DFT results

formula & symmetry & case & theory & remark & substitution energy [eV] \\
\hline
Ba$_2$CuO$_3$ & Immm, #71 & Sc atom occupying a Cu lattice site (Sc$_\text{Cu}$), 1 in 5 & DFT (r2SCAN) & doubtful: a missing or small moment may come from starting with too little spin, or none & -4.65 \\
ordered Cd$_{0.6}$Hg$_{0.4}$Se & Cm, #8 & In atom occupying a Cd lattice site (In$_\text{Cd}$) (site 2 of 2), 1 in 9 & SCAN+rVV10 & doubtful: it includes the strain energy of another functional's geometry & 0.43 \\
Sn$_3$Ge$_3$Se$_4$Te$_2$ & Cm, #8 & As atom occupying a Te lattice site (As$_\text{Te}$) (next to 4 Ge and 2 Sn), 1 in 6 & hybrid DFT (HSE06) & doubtful: it includes the strain energy of another functional's geometry & 0.58 \\
PtNi3GeSi3 & R3 & Pd substituting for Pt, 1 in 4 & DFT (LDA) & doubtful: it includes the strain energy of another functional's geometry & -0.01 \\
ordered In$_{0.875}$Al$_{0.125}$P$_{0.25}$Sb$_{0.75}$ & Pm, #6 & Mg atom occupying an In lattice site (Mg$_\text{In}$) (site 3 of 7), 1 in 14 & PET-OMat-S (machine-learned potential) & - & -0.18 \\
Mg3Pd2AuGa3 & P-62m & In substituting for Mg, 1 in 9 & hybrid DFT (HSE06) & - & 0.46 \\
Li$_3$CuCl$_4$ & R3m, #160 & O atom occupying a Cl lattice site (O$_\text{Cl}$) (site 4 of 4), 1 in 16 & DFT (r2SCAN) & - & 0.93 \\
Ca$_3$Mg$_2$Cu$_2$As$_4$ & P$\bar{3}$m1, #164 & Bi atom occupying a Ca lattice site (Bi$_\text{Ca}$) (9-fold site), 1 in 9 & hybrid DFT (HSE06) & doubtful: it includes the strain energy of another functional's geometry & 4.16 \\
AgZnPS$_4$ & I$\bar{4}$, #82 & As atom occupying a P lattice site (As$_\text{P}$), 1 in 5 & SevenNet-l3i5 (machine-learned potential) & - & 0.94 \\
La$_5$Sn$_2$O$_{12}$ & C2/m, #12 & Al atom occupying a Sn lattice site (Al$_\text{Sn}$), 1 in 4 & PET-MAD-S 1.6 (machine-learned potential) & - & -0.84 \\
Sc$_3$S$_4$ & P$\bar{1}$, #2 & O atom occupying a S lattice site (O$_\text{S}$) (5-fold site), 1 in 16 & r2SCAN+D3(BJ) & doubtful: it includes the strain energy of another functional's geometry & -1.07 \\
HfTa$_3$C$_2$As$_2$ & P3m1, #156 & Sn atom occupying an As lattice site (Sn$_\text{As}$) (next to 3 Hf and 3 Ta), 1 in 8 & TM & doubtful: the cell isn't fully relaxed & 1.75 \\
TaRe$_3$S$_4$Te$_4$ & R3m, #160 & Sb atom occupying a Ta lattice site (Sb$_\text{Ta}$), 1 in 4 & DFT-PBEsol & - & 2.94 \\
chalcopyrite ZnSnP2 & I-42d & Nb substituting for Sn, 1 in 8 & DFT-PBEsol & - & 0.80 \\
Tl$_2$GeSe$_3$ & P$\bar{1}$, #2 & vanadium atom occupying a Ge lattice site, 1 in 6 & vdW-DF-C09 & doubtful: it includes the strain energy of another functional's geometry & -0.87 \\
TaWS$_2$Se$_2$ & P3m1, #156 & Sb atom occupying a W lattice site (Sb$_\text{W}$), 1 in 4 & MS0 & doubtful: it includes the strain energy of another functional's geometry & 4.02 \\
B1 CaO & - & Sb atom occupying a Ca lattice site (Sb$_\text{Ca}$), 1 in 16 & rVV10 & doubtful: it includes the strain energy of another functional's geometry & 6.91 \\
Fe$_{12}$PtPd$_3$ & Im$\bar{3}$m, #229 & Cu atom occupying a Pd lattice site (Cu$_\text{Pd}$), 1 in 6 & PET-OMat-S (machine-learned potential) & - & 0.34 \\
Pt$_2$Ge & I4/mmm, #139 & Al atom occupying a Ge lattice site (Al$_\text{Ge}$), 1 in 8 & MACE-MPA-0 (machine-learned potential) & - & -1.25 \\
CaYPt4Sn2 & P-6m2 & Ag substituting for Pt (next to 3 Ca, 4 Pt, 3 Sn and 1 Y), 1 in 16 & r2SCAN+SOC & - & 0.87 \\
YSc$_3$Cu$_4$ & P4/mmm, #123 & Hf atom occupying a Sc lattice site (Hf$_\text{Sc}$) (site 1 of 3), 1 in 12 & TM & doubtful: it includes the strain energy of another functional's geometry & 0.32 \\
Hf$_3$TaRu$_4$ & P4/mmm, #123 & Zr atom occupying a Hf lattice site (Zr$_\text{Hf}$) (site 2 of 2), 1 in 12 & DFT (r2SCAN) & - & 0.29 \\
Pt$_5$GaBi & P4/mmm, #123 & Sb atom occupying a Bi lattice site (Sb$_\text{Bi}$), 1 in 4 & r2SCAN+SOC & doubtful: it includes the strain energy of another functional's geometry & -1.01 \\
AlB2-type VB$_2$ & P6/mmm, #191 & Ga atom occupying a B lattice site (Ga$_\text{B}$), 1 in 16 & MACE-MPA-0 (machine-learned potential) & - & 3.68 \\